First-principles data

DFT (r2SCAN) run on amorphous In-Ga-Zn oxide (In:Ga:Zn = 2:1:1), In atom (bonded to 6 O at 2.13 to 2.34 Å), defect-free, quenched sample 3 (remark: such values missed their lab check, which had only other elements; a learned potential made the glass) finished: QCC C_Q for In-115 = 197 MHz, ηQ = 0.42
r2SCAN+rVV10//rev-vdW-DF2 run on N2 adsorbed on Ru(0001) precovered with 11.8 F per nm², 1.02 nm² cell (remark: the same calculation in rev-vdW-DF2 missed its lab check on clean surfaces) finished: energy of adsorption (negative = exothermic) = -0.36 eV, adsorption energy penalty vs. the clean surface (positive = weaker binding) = 0.48 eV
PBE0-D3(BJ)//ωB97X-D3(BJ) run on gas-phase dissociative electron attachment e⁻ + SnMe2F2 → SnMe2F + F⁻ (remark: not checked against measurements) finished: thermochemical reaction threshold ΔE(0 K) = 1.82 eV
r2SCAN+rVV10 run on pristine Mo(110), pyridine adsorbed, 1.12 nm² supercell finished: minimum N(molecule)–Mo(surface) distance = 2.08 angstrom, minimum C(molecule)–Mo(surface) distance = 2.20 angstrom, largest C-N bond stretch on adsorption = 6 %, net Bader charge of the adsorbed molecule = -1.15 e
rev-vdW-DF2 run on CH3(ads) layer on Mo2N(001) (β phase, Mo/N-term.), surface cell area 1.08 nm² (remark: the surface itself rearranges) finished: work function of the adsorbate-covered surface at 13.0 per nm² = 3.99 eV, mean Bader charge per adsorbate at 13.0 per nm² = -0.24 e
r2SCAN-D4//ωB97X-D3(BJ) run on the gas-phase dissociative ionization e⁻ + Mg(CF3)2 → Mg(CF3) + CF3⁺ + 2 e⁻ (remark: not checked against measurements) finished: thermochemical reaction threshold ΔE(0 K) = 11.57 eV
LAK on r2SCAN geometries run on amorphous In-Ga-Zn oxide (In:Ga:Zn = 3:1:2), O atom (bonded to 3 In and 1 Zn; 3.76 Å from the defect) at an O vacancy holding one H (charge +1; as H on metal; the missing O was bonded to 2 In and 1 Ga; nearest metals Ga at 1.8 Å, In at 2.2 Å, In at 2.4 Å, Ga at 3.4 Å and Zn at 3.5 Å) (remark: such values missed their lab check; a learned potential made the glass; the sign means little, as η is near 1) finished: ¹⁷O quadrupole coupling constant (C_Q) = -1.62 MHz
r2SCAN + Boltzmann transport with a constant mean free path run on CuLi2P [P6_3/mmc, #194], r2SCAN-optimized geometry (remark: this method missed its lab check; the bands' parts of the mean Hall coefficient nearly cancel, so unequal scattering could change even its sign; so anisotropic that a polycrystal's value can lie far from the mean) finished: normal Hall coefficient at 295 K (low field along a, negative for n-type conduction) = -22.6 ×10⁻¹⁰ m³/C, low-field ordinary Hall coeff. (295 K, B ∥ c, n-type negative) = 31.8 ×10⁻¹⁰ m³/C, directionally averaged low-field Hall coefficient R0 at T = 295 K = -4.47 ×10⁻¹⁰ m³/C
DFT (r2SCAN) run on regular Si-Si bond with added F near the SiO2/Si(001) interface (model 3), at a depth of 1.6 Å in the Si from interface 1 (remark: one site in one model; shallow levels aren't counted; the passivant doesn't stay bonded at the defect; the defect moves or rebonds away from this site) finished: equilibrium charge state for any Fermi level position in the Si gap = 0.00 e
PBE0-D3(BJ) run on gaseous V(NtBu)(OiPr)3 finished: V-N bond length (central atom to ligand) = 1.615 angstrom, V-O bond length (central atom to ligand) = 1.766 angstrom, intrinsic atomic orbital charge on the central V = 1.38 e, q(V) of the central atom from Bader analysis = 2.19 e
DD-PBE0 run on interstitial H in amorphous In-Ga-Zn oxide (In:Ga:Zn = 5:1:3) (remark: a learned potential made the glass; not checked against measurements; some of its traps are shallow in r2SCAN, and may ionise in a larger cell) finished: σ[E(OH + 2 adjacent trapped e⁻) − E(hydride)] across sites for q = -1 = 0.32 eV
r2SCAN+rVV10 run on one Rh atom on free-standing monolayer 1H-WS2 with O in place of one S of the upper face, where it lands from above finished: net Bader charge of Rh = 0.33 e, local magnetic moment on the Rh atom from Hirshfeld partitioning = 0.90 Bohr magnetons, net spin moment = 1 Bohr magnetons, shortest rhodium–sulfur distance = 2.25 angstrom, shortest rhodium–oxygen distance = 2.27 angstrom, shortest rhodium–tungsten distance = 2.68 angstrom
transition-state theory on CCSD(T)//PBE0-D3(BJ) run on gas-phase reaction Si(NMe2)4 + HF → SiF(NMe2)3 + HNMe2 (remark: not checked against measurements; the barrier from the reactants' complex may be much higher) finished: base-10 logarithm of the per-molecule reaction rate in s⁻¹ at 200 °C and p(co-reactant) = 100 Pa = -1.9, base-10 logarithm of the per-molecule reaction rate in s⁻¹ at 300 °C and p(co-reactant) = 100 Pa = -1.2, base-10 logarithm of the per-molecule reaction rate in s⁻¹ at 400 °C and p(co-reactant) = 100 Pa = -0.6
r2SCAN on r2SCAN+rVV10 geometries run on α-cristobalite SiO2(101) with 4.9 Q³ silanols/nm², O atom (in C6H17N2OZr; bonded to H and Zr; accepting an H bond from O) of the adsorbed product of the step O-Zr(NEtMe)3* + H2O → O-Zr(NEtMe)2(OH)* + HNEtMe (earlier: Zr(NEtMe)4 binds at O-H and loses NEtMe as HNEtMe), at a coverage of 0.61/nm² (remark: the product may have lower forms) finished: Bader effective charge of oxygen in the ground state = -1.30 e, Bader atomic charge q(O) in the core-hole final state, hole charge counted = -0.79 e, ΔN_Bader of the adsorbate (core-hole state minus ground state, overestimates charge transfer) = 0.13
LAK on r2SCAN geometries run on amorphous ternary oxide containing gallium and zinc in a mole ratio of 2 to 1, Zn atom (bonded to 5 O at 2.03 to 2.26 Å), defect-free, melt-quenched sample 2 (remark: such values missed their lab check; a learned potential made the glass) finished: nuclear quadrupole coupling constant C_Q of ⁶⁷Zn = 14.5 MHz
r2SCAN ΔSCF on HSE06 geometries run on Si3N4 on Si(111), N atom (bonded to 2 Si at 1.65 to 1.67 Å with an angle of 120°; 0.0 Å from the defect's centre; 0.8 Å into the amorphous Si3N4 from the interface) at an N dangling bond (backed by two Si) (charge -1; 0.8 Å into the amorphous Si3N4 from the interface) in a stack (remark: atoms' shifts narrowly missed their lab check; one small model of the interface) finished: N 1s BE shift vs. the same atom without the defect = -2.79 eV
r2SCAN-D4//ωB97X-D3(BJ) run on gas-phase dissociative electron attachment e⁻ + ZrMe(OMe) → ZrMe⁻ + OCH3 (remark: not checked against measurements; a ground state's spin is unsure) finished: thermochemical reaction threshold ΔE(0 K) = 4.21 eV
RPBE run on cluster of 6 Re atoms on W(110), lowest-lying isomer found, unreacted with the support (remark: the same calculation in r2SCAN+rVV10 missed its lab check) finished: per-atom dissociation energy of the supported cluster into isolated adatoms = 0.16 eV, detachment energy of one atom to an isolated adatom = 0.40 eV, energy per metal atom referenced to the bulk phase of the metal = 0.64 eV, per-atom atomization energy of the supported cluster, to free atoms and the bare surface = 6.41 eV, E_frag (4 + 2 atoms, fragments adsorbed) = 0.82 eV, E_frag (3 + 3 atoms, fragments adsorbed) = 0.82 eV
rev-vdW-DF2 run on Si(110) with adsorbed H covering the rest of the surface, band of the Si-H stretch of SiH2 bonded to two Si (2 modes per cell) at the reacting site before the step Si2H5* → SiH* + SiH4(g) (at two bonded surface atoms (Si-Si2H5 and Si-H)), cell area 1.3 nm² finished: intensity-weighted centroid of the harmonic frequencies = 2120 cm⁻¹
HSE06 on r2SCAN geometries run on glassy Ga2O3, O atom (bonded to 3 Ga; 2.61 Å from the defect) at interstitial H (charge +1; as a hydroxyl; nearest metals Ga at 2.4 Å, Ga at 2.4 Å, Ga at 2.7 Å, Ga at 2.7 Å and Ga at 2.7 Å) (remark: such values missed their lab check; a learned potential made the glass) finished: ¹⁷O quadrupole coupling constant (C_Q) = 5.70 MHz
hybrid DFT (HSE06) run on Si dangling bond (backed by two Si and one O) with added Cl near the interface of HfO2/SiO2 on Si(001), 0.6 Å deep in Si, interface 1, top SiO2/Si(001) interface (remark: one site in one model; the site was built around H, so may be tight; a lower structure may be missing; not checked against measurements) finished: energy change on passivation, with atoms exchanged with Cl2 molecules and the Fermi level at the centre of the silicon band gap (negative if energy is released) = -2.51 eV, defect passivation energy with HCl as the reactant and 1/2 H2 as the byproduct (Fermi energy at the center of the silicon bandgap, negative if exothermic) = -1.53 eV
PBEsol ΔSCF on r2SCAN+rVV10 geometries run on hydroxylated monoclinic HfO2(001) surface (7.6 bridging OH/nm²), surface Hf atom (bonded to 6 O, and to Cl of the adsorbate; 1.1 Å below the adsorbate-free surface's top heavy atom) beside reacted SiMe3Cl (split into C3H9Si (on O) and Cl (on Hf)), at a coverage of 0.95/nm² (remark: its lab check passed, but had no case like this; other products may be lower; less sure for a transition metal in a compound) finished: Hf 4f7/2 chemical shift referenced to the substrate's own Hf 4f7/2 line = -0.09 eV
r2SCAN-D4//ωB97X-D3(BJ) run on gas-phase ion-pair formation e⁻ + SiMe(OEt)3 → Si(OEt)3⁺ + CH3⁻ + e⁻ (remark: not checked against measurements) finished: thermochemical reaction threshold ΔE(0 K) = 9.84 eV
transition-state theory on HSE06-D3(BJ)//r2SCAN+rVV10 run on dimerized (100) face of Si0.5Ge0.5 (2×1 reconstruction, every dimer atom singly H-terminated), reaction Ru(tmm)(CO)3 → Ru(tmm)(CO)2* + CO (Ru(tmm)(CO)3 = tricarbonyl(trimethylenemethane)ruthenium), 1.22 nm² supercell, gas pressure 10 Pa (remark: r2SCAN+rVV10 missed its lab check on sticking probabilities; one random arrangement of the alloy; with estimated vibrations) finished: log10[k(250 °C)/s⁻¹] for the adsorbed precursor state reacting = -5.7
harmonic transition-state theory on optB88-vdW//rev-vdW-DF2 run on elementary step CHNH2* + * → NH2* + CH* on Si-terminated Mo3Si(110) (remark: the same calculation in rev-vdW-DF2 missed its lab check on barriers) finished: 200 °C forward rate constant, log10(k/s⁻¹) = 3.9, 300 °C forward rate constant, log10(k/s⁻¹) = 5.7, 400 °C forward rate constant, log10(k/s⁻¹) = 6.9, common logarithm of the rate constant of the back reaction in s⁻¹ per site, at 300 °C and unit coverages = 1.0
rev-vdW-DF2 run on fragmentation of surface-bound Al(CH3CH(CH2)CH3)3I into Al(CH3CH(CH2)CH3)2I and CH3CH(CH2)CH3 adsorbates on the (111) face of Al3Sc with a mixed aluminum–scandium top layer (remark: this method puts whole depositions too far uphill; an adsorbate has partly split) finished: ΔrE for separately adsorbed species = -0.63 eV
scalar-relativistic MP2 run on an isolated pair of neutral K and Ba atoms, lowest electronic state found, relative to the separate atoms (remark: not checked against measurements) finished: interaction potential at an internuclear distance of 0.9 Å = 279.2 eV, interaction potential at an internuclear distance of 1 Å = 195.1 eV, interaction potential at an internuclear distance of 1.1 Å = 136.0 eV, interaction potential at an internuclear distance of 1.2 Å = 95.49 eV, interaction potential at an internuclear distance of 1.3 Å = 68.83 eV, interaction potential at an internuclear distance of 1.4 Å = 49.89 eV
RPBE on r2SCAN+rVV10 geometries run on single W adatom on suspended single-layer 1H-MoS2 containing one S vacancy in its upper face, at 4% biaxial tension (remark: the same calculation in r2SCAN+rVV10 missed its lab check) finished: adsorption energy at the most stable site, relative to the isolated atom (positive = bound) = 4.88 eV, relative energy of the permeation transition state (reference: isolated atom) = -2.81 eV, energy change from an adatom on the pristine sheet to the most stable site = -0.74 eV, energy relative to an adatom on the pristine sheet at the transition state for passing through = 1.33 eV
detailed balance with unit sticking on RPBE//rev-vdW-DF2 run on CH3C(CH3)NCCH adsorbate on the Co/Si-terminated CoSi(100) facet (remark: the same calculation in rev-vdW-DF2 missed its lab check on binding energies) finished: common logarithm of the desorption rate coefficient k_des in s⁻¹ at 200 °C = 5.9, common logarithm of the desorption rate coefficient k_des in s⁻¹ at 300 °C = 8.3, common logarithm of the desorption rate coefficient k_des in s⁻¹ at 400 °C = 9.9
r2SCAN ΔSCF on r2SCAN+rVV10 geometries run on bare Ir(111), C atom (in CO; bonded to O, and to Ir of the surface; one of 2 alike) of reacted Cr(CO)6 (split into C4CrO4 (on Ir) and 2 × CO (on Ir)), coverage 0.98 per nm² (remark: its lab check passed, but had no case like this; other products may be lower) finished: C 1s binding energy (referenced to the Fermi level, calibrated to one measured line) = 286.14 eV
r2SCAN+rVV10 run on fluorine-terminated m-ZrO2(-111) with a F surface density of 18.0 nm⁻², top Zr atom (originally bonded to already come out onto the surface, 6.4 Å from its site, and has 6 F) carrying 1 acac (the surface has 1 F fewer), rebuilt surface geometry, in-plane cell area 1.33 nm² (remark: includes a rearrangement of the surface; the surface has many rebuilt forms, and lower ones may exist; the surface is metastable, as it has a lower form) finished: atomic charge of Zr from Bader analysis = 2.79 e, overall QTAIM (Bader) charge of the ligands = -0.47 e, outward relaxation of the Zr atom = -0.30 angstrom, shortest Zr–surface bond length = 2.10 angstrom, no. of Zr-surface bonds left = 3
HSE06 on r2SCAN geometries run on amorphous In-Ga-Zn oxide (In:Ga:Zn = 2:2:1), O atom (bonded to 2 In, 1 Ga and 1 Zn at 1.84 to 2.44 Å), defect-free, quenched sample 8 (remark: such values missed their lab check; a learned potential made the glass; the sign means little, as η is near 1) finished: ¹⁷O quadrupole coupling constant (C_Q) = 3.19 MHz